According to PET-OMat-S (machine-learned potential), Co4RuMo [F-43m] has a bulk elastic modulus of 150 GPa.
At the PET-MAD-S 1.6 (machine-learned potential) level, RuVTa6 [I4/mmm] shows a bulk elastic modulus of 163 GPa.
At the PET-OMat-S (machine-learned potential) level, Fe3W2Sb [P63/mmc] shows a bulk elastic modulus of 209 GPa.
At the PBEsol level, AgPt7 [Fm-3m] shows a bulk elastic modulus of 266 GPa.